DFT results

rev-vdW-DF2 run on GaSe(1L)/Al₂Se₃(1L) stack (polar Al₂Se₃, α-In₂Se₃ prototype), cells: 1×1 on 1×1, strained to fit: polar layer, polar-layer dipole: away from GaSe, contact side: sixfold (CN = 6) (remark: not checked against measurements) finished: E_VBM(GaSe) − E_vac(below the polar layer) = -4.171 eV, conduction band offset ΔE_c (GaSe minus polar layer) = 0.853 eV, E_C of GaSe relative to E_vac on the polar-layer side of the stack = -2.409 eV